Calculated properties

compound  space group  functional  remark  volume [Å³ per atom]
Mn2Fe5Al  I4/mmm  HSE12  doubtful: it relaxed to a cell whose proportions differ from the given one's by over 8%  14.4
Zr₂B₃ (zirconium boride)  Cmcm  PBEsol  -  11.3
ordered HgTe₀.₅S₀.₂₅Se₀.₂₅  Cm  PET-MAD-S 1.6 (machine-learned potential)  -  31.6
Au1 C2 Ge1 Hf4  P6̄m2  r2SCAN  -  16.1